Simulation summary

Within PBE0@PBE, a (100) slab of Na<sub>4</sub>ZrCO<sub>6</sub> [C2] (14.0 Å thin film) is found to have a calculated band gap of 5.11 eV.
Within HSE06@PBE, a (010) slab of SnGe<sub>2</sub>Te<sub>3</sub> [Cm] (4.2 Å thin film) is found to have an ionization potential of 4.49 eV.